Computed values

compound, space group, case, method, remark, result
Fe2PtNi, P3m1, -, DFT-PBEsol, doubtful, electronic density of states near the Fermi level (within about 0.2 eV) 1.016 states/eV per atom; average Fermi velocity 2.853 10⁵ m/s; near-EF spin polarization -63.70 %; maximum spin magnetic moment on a single atom 2.706 μ_B
LiGa3, Pm-3m, -, PW91, doubtful, electronic density of states near the Fermi level (within about 0.2 eV) 0.406 states/eV per atom; average Fermi velocity 10.64 10⁵ m/s
In3NPAs, P3m1, -, DFT (LDA), -, electronic density of states near the Fermi level (within about 0.2 eV) 0.121 states/eV per atom
NbHfSe4, -, freestanding sheet, DFT-PBE, -, electronic density of states near the Fermi level (within about 0.2 eV) 0.412 states/eV per atom
CdO, Fm-3m, -, rSCAN, doubtful, electronic density of states near the Fermi level (within about 0.2 eV) 0.016 states/eV per atom
NiBNP, P-6m2, "(0001) biaxial strain, ε = -1.2%", rev-vdW-DF2, -, electronic density of states near the Fermi level (within about 0.2 eV) 0.516 states/eV per atom; E_strain 7.399 meV atom⁻¹; average in-plane stress (tensile positive) -7.267 GPa
SnGe7, Amm2, "uniaxial strain ∥ [100]: +2%, transverse dimensions constant", DFT-PBEsol, -, electronic density of states near the Fermi level (within about 0.2 eV) 0.050 states/eV per atom; E_strain 3.214 meV atom⁻¹; longitudinal stress in uniaxial tension (+) or compression (−) 2.204 GPa
Pd, I4/mmm, -, DFT-PBEsol, -, electronic density of states near the Fermi level (within about 0.2 eV) 1.501 states/eV per atom; average Fermi velocity 4.218 10⁵ m/s